{"compound": "rhombohedral YOF", "method": "r2SCAN+rVV10, averaged at 300 K", "direction-averaged hole mass [m_0]": 2.88}